Simulation summary

Formula; Symmetry; System; Method; Remark; Result
Pd2Pt6In; Imm2; -; LDA; -; density of electronic states g(E) within roughly 0.2 eV on either side of the Fermi level 1.057 states/eV per atom
SrInSn4; Immm; -; MACE-MPA-0 (machine-learned potential); -; lowest zone-centre optic mode frequency (negative when imaginary) 41.04 1/cm
Ca2Co3NiSi4; C222; -; PBEsol; -; V/N 15 Å³ per atom
Zr3NbGa2C2; P-6m2; -; MACE-MPA-0 (machine-learned potential); -; "G_H 74.20 GPa; polycrystalline Young's modulus (Hill) 186.2 GPa; largest normal-mode wavenumber at the simulation cell's Brillouin-zone center 459.5 1/cm; energy relative to the P3m1 ordering 0.374 meV per atom; Poisson's ratio ν_H in the Hill approximation 0.255; speed of sound (longitudinal, polycrystalline) 5.800 km s⁻¹"
Rb2Ag2SnSe4; C222; -; revTPSS; doubtful: it includes the strain energy of another functional's geometry; formation energy -0.6 eV/atom
V8CrMo; C2/m; -; PBEsol; without LO-TO splitting; highest optical phonon frequency at Γ 288 1/cm
ScGe2; Cmcm; ε_biax = -1.6% in the (001) plane; PET-OMAD-S (machine-learned potential); -; V/N 17 Å³ per atom
PbInAsSe; R3m; -; r2SCAN; doubtful: the cell is unstable against strain in DFT; "stiffness matrix element C11 49.95 GPa; stiffness matrix element C12 36.52 GPa; stiffness matrix element C13 28.84 GPa; stiffness matrix element C33 56.55 GPa; stiffness matrix element C44 -29.10 GPa"
C8H4As2; P21/c; -; r2SCAN+D4; doubtful; m_e* 1.64 m0
Li2BaCd2Ge2; R-3m; +2% uniaxial strain along [1-100]; PBEsol; -; mean transverse normal strain -0.491 %
AgAuSiSSe2; P2_1; -; PBEsol; doubtful: it relaxed to a cell whose proportions differ from the given one's by over 8%; m_e* 1.05 m0
MnNiSeS; Pmm2; uniaxial [010] strain of +2%, laterally clamped; r2SCAN+rVV10; -; "density of electronic states g(E) within roughly 0.2 eV on either side of the Fermi level 0.513 states/eV per atom; ⟨v_F⟩ 3.241 10⁵ m/s; strain energy per atom 3.322 meV per atom; uniaxial stress (+ tensile, − compressive) 3.183 GPa"
KRb3Li4Te4; I4mm; -; N12; -; computed smallest direct gap 2.145 eV
Sc4RuNi2Zn; R-3m; -; PBEsol; -; V/N 16 Å³ per atom
LiLuTe2; R-3m; -; PBEsol; -; m_e* 0.35 m0
W3ZrS7Te; P3m1; ε_biax = +0.8% in the (0001) plane; HSE06+D3(BJ); -; computed band gap 0.0 eV